gas-phase dissociation AsH(vinyl)⁻ → As(vinyl)⁻ + H by ωB97M-V//ωB97X-D3(BJ) (remark: not checked against measurements) => dissociation energy at 0 K 3.11 eV
HfAl with an amorphous structure, melt-quench model by r2SCAN on PBEsol geometries (remark: a learned potential made the glass) => approximate Hf share of the PDOS at EF 92 %, approximate Al share of the PDOS at EF 8 %
Cl at the asymmetric Σ75 52.2° GB with planes (3 -4 0)/(2 -11 10) in face-centred cubic Rh, putative ground state, 3.69 solutes/nm² by RPBE (remark: not checked against measurements; the solute changed the boundary's structure) => mean E_seg per solute from the lowest-energy site in bulk Rh, negative if bound -2.38 eV
gas-phase dissociative electron attachment e⁻ + GaH2(OMe) → GaH2 + OCH3⁻ by r2SCAN-D4//ωB97X-D3(BJ) (remark: not checked against measurements) => thermochemical threshold at 0 K 2.41 eV
an O vacancy in amorphous InGaZnO4 (cooled at 270 K/ps), mean over sites by r2SCAN meta-GGA (remark: a learned potential made the glass; probably too shallow; leaves out levels buried in the valence band, so may be too shallow; some of its traps are shallow in r2SCAN, and may ionise in a larger cell) => occupied Kohn–Sham defect level relative to the CBM, q = 0 -0.79 eV
gaseous MgH(OMe), name: hydrido(methoxo)magnesium by CCSD(T)//ωB97X-D3(BJ) (remark: not checked against measurements) => vertical ionization energy 9.77 eV, adiabatic ionisation potential (AIP) 9.30 eV, adiabatic electron affinity EA_ad 0.18 eV, vertical detachment energy (VDE) of the anion 0.75 eV
the reaction C2H6* → C2H5* + H* on Al-terminated θ-CuAl2(001) by r2SCAN+rVV10//rev-vdW-DF2 (remark: the same calculation in rev-vdW-DF2 missed its lab check) => Ea from the adsorbed reactant 1.32 eV, TS energy vs. gas-phase reactant 1.12 eV
cluster of 6 Co atoms on Co(0001), most stable configuration found, no reaction with the surface by r2SCAN+rVV10 (remark: this method missed its lab check; a larger cell may hold a lower, longer shape) => average adatom–adatom binding energy per atom of the cluster, isolated-adatom reference (positive = attractive) 0.36 eV, E_(N−1) + E1 − EN (adsorbed clusters and isolated adatom) 0.60 eV, Eb/n relative to isolated gas-phase atoms (positive = bound) 4.32 eV, ΔE of fission into supported clusters of size 4 and 2 1.02 eV, ΔE of fission into supported clusters of size 3 and 3 0.91 eV
the gas-phase dissociative ionization e⁻ + InBr3(NHMe2) → InBr3⁺ + HNMe2 + 2 e⁻ by B2GP-PLYP-D3(BJ)//ωB97X-D3(BJ) (remark: not checked against measurements) => thermochemical threshold at 0 K 11.64 eV
the reaction cyclo[CCCH2CH2CCHCH2CH2]* + O* → cyclo[CCCH2CH2CCCH2CH2]* + OH* on Ir(211) by optB88-vdW//rev-vdW-DF2 (remark: not checked against measurements) => energy change of the surface reaction, each species adsorbed on its own 0.53 eV
clean Si(001)-2×1, reaction Si2H6(g) → Si2H5* + H* (dissociative adsorption; Si2H5 goes to the Ga atom and H to the Si atom) at the two atoms of one dimer (bare Si and bare Ga), 2.36 nm² cell by transition-state theory on rev-vdW-DF2//r2SCAN+rVV10 (remark: r2SCAN+rVV10 missed its lab check on barriers; one fragment hasn't reached its own site) => log10 of the reaction rate per free site in s⁻¹ from the gas at 1 Torr and 400 °C 2.5, log10 of the reaction rate per free site in s⁻¹ from the gas at 1 Torr and 600 °C 2.5, log10 of the reaction rate per free site in s⁻¹ from the gas at 1 Torr and 800 °C 2.5, log10 of the reaction rate per free site in s⁻¹ from the gas at 1 Torr and 1000 °C 2.5, log10 k_ads→TS (k in s⁻¹) at 400 °C 9.0, log10 k_ads→TS (k in s⁻¹) at 600 °C 9.7
Pd2 Sn1 Y1 (space group Fm-3m, no. 225), at the r2SCAN equilibrium geometry by HSE06 hybrid DFT (remark: the lattice has imaginary phonons at 295 K in one or more functionals) => ρ₀ × λ, isotropic constant electron mean free path 14.2 ×10⁻¹⁶ Ω m²